MgCuP [P6_3mc]; r2SCAN; bulk modulus: 96 GPa